When KAlH<sub>2</sub>F<sub>2</sub> (#123) is calculated with hybrid DFT (HSE06), the theoretical smallest direct band-gap energy E<sub>g</sub>,dir is 5.89 eV.

We ran DFT (r2SCAN) on Rb<sub>2</sub>Sr(TeO<sub>3</sub>)<sub>2</sub> (#166) and found that its theoretical smallest direct band-gap energy E<sub>g</sub>,dir is 4.04 eV.

We ran DFT (r2SCAN) on K4Ge2SiTe6 (P-1) and found that its theoretical smallest direct band-gap energy E<sub>g</sub>,dir is 1.68 eV.

We ran hybrid DFT (HSE06) on TlNbWO<sub>6</sub> (#74) and found that its theoretical smallest direct band-gap energy E<sub>g</sub>,dir is 4.30 eV.

We ran hybrid DFT (HSE06) on CsNb<sub>3</sub>O<sub>8</sub> (#63) and found that its theoretical smallest direct band-gap energy E<sub>g</sub>,dir is 4.30 eV.

When BeTiF<sub>6</sub> (#225) is calculated with hybrid DFT (HSE06), the theoretical smallest direct band-gap energy E<sub>g</sub>,dir is 6.43 eV.

When CaLu2Po4 (Imma) is calculated with hybrid DFT (HSE06), the theoretical smallest direct band-gap energy E<sub>g</sub>,dir is 1.01 eV.

When PbPtF<sub>4</sub> (#140) is calculated with hybrid DFT (HSE06), the theoretical smallest direct band-gap energy E<sub>g</sub>,dir is 3.72 eV.

We ran hybrid DFT (HSE06) on HgSc2S4 (Fd-3m, cubic) and found that its theoretical smallest direct band-gap energy E<sub>g</sub>,dir is 1.13 eV.

We ran hybrid DFT (HSE06) on Li<sub>2</sub>Mg<sub>4</sub>O<sub>5</sub> (#164) and found that its theoretical smallest direct band-gap energy E<sub>g</sub>,dir is 6.57 eV, its density is 3.26 g/cm^3 and its E<sub>compound</sub> − E<sub>competing</sub> phases is 19 meV atom⁻¹.

When RbNaSe (#129) is calculated with hybrid DFT (HSE06), the theoretical smallest direct band-gap energy E<sub>g</sub>,dir is 3.03 eV.

We ran hybrid DFT (HSE06) on HgBeGeSe<sub>4</sub> (#82) and found that its theoretical smallest direct band-gap energy E<sub>g</sub>,dir is 1.76 eV.

When Cs<sub>2</sub>NaInF<sub>6</sub> (#225) is calculated with hybrid DFT (HSE06), the theoretical smallest direct band-gap energy E<sub>g</sub>,dir is 7.87 eV.

When RbTlMg<sub>3</sub>Te<sub>4</sub> (#3) is calculated with hybrid DFT (HSE06), the theoretical smallest direct band-gap energy E<sub>g</sub>,dir is 2.72 eV.

We ran hybrid DFT (HSE06) on M'-LuTaO4 (P2/c) and found that its theoretical smallest direct band-gap energy E<sub>g</sub>,dir is 6.10 eV.

When CHAsO (#156) is calculated with hybrid DFT (HSE06), the theoretical smallest direct band-gap energy E<sub>g</sub>,dir is 3.54 eV.

We ran hybrid DFT (HSE06) on thorium tritelluride (ThTe<sub>3</sub>) (#11) and found that its theoretical smallest direct band-gap energy E<sub>g</sub>,dir is 1.11 eV.

We ran hybrid DFT (HSE06) on CdSiSe2S (C2/m) and found that its theoretical smallest direct band-gap energy E<sub>g</sub>,dir is 3.15 eV.

We ran hybrid DFT (HSE06) on RbAl2TaO6 (R-3) and found that its theoretical smallest direct band-gap energy E<sub>g</sub>,dir is 5.85 eV.

When Cs<sub>2</sub>CuVS<sub>4</sub> (#70) is calculated with hybrid DFT (HSE06), the theoretical smallest direct band-gap energy E<sub>g</sub>,dir is 2.63 eV.

We ran DFT (r2SCAN) on LaB<sub>2</sub>N<sub>3</sub> (#8) and found that its theoretical smallest direct band-gap energy E<sub>g</sub>,dir is 2.02 eV.

We ran hybrid DFT (HSE06) on AgTmTe2 (P-3m1, trigonal) (remark: 4f levels left out) and found that its theoretical smallest direct band-gap energy E<sub>g</sub>,dir is 1.87 eV.

We ran hybrid DFT (HSE06) on barium manganese arsenide (BaMn<sub>2</sub>As<sub>2</sub>) (#139) and found that its theoretical smallest direct band-gap energy E<sub>g</sub>,dir is 1.30 eV.

When Cs<sub>2</sub>SbO<sub>2</sub>(AsO<sub>4</sub>) (#11) is calculated with hybrid DFT (HSE06), the theoretical smallest direct band-gap energy E<sub>g</sub>,dir is 4.64 eV.